First-principles data

reaction Ru(cymene)(chd)* → Ru(cyclo[C(C(CH3)2)CHCHC(CH3)CHCH])(chd)* + H* on Ru(0001) precovered with 5.7 NH per nm², 1.59 nm² cell, chd: 1,3-cyclohexadiene, cymene: p-cymene; optB88-vdW//rev-vdW-DF2 (remark: the same calculation in rev-vdW-DF2 missed its lab check on clean surfaces' barriers; the barrier may be too high, as the path starts above the reactants' lowest state; it binds differently on the clean surface); ΔETS relative to the clean surface (gas-phase reference for both): 1.19 eV
MoCl5(ads) → MoCl4(ads) + Cl(ads) on Mo(110) at a CH3 precoverage of 7.1 nm⁻², A = 1.12 nm²; RPBE//rev-vdW-DF2 (remark: the layer rearranges into a higher form than its reference, and a lower one may exist; the clean surface's value is doubtful); ΔETS relative to the clean surface (gas-phase reference for both): 5.69 eV
surface reaction H2(ads) → 2 H(ads) on Rh(111) with 2.5 preadsorbed EtCp ligands per nm², A = 1.57 nm²; optB88-vdW//rev-vdW-DF2 (remark: the same calculation in rev-vdW-DF2 missed its lab check on clean surfaces' barriers; it binds differently on the clean surface; the clean surface's cell may differ in width); ΔETS relative to the clean surface (gas-phase reference for both): 0.41 eV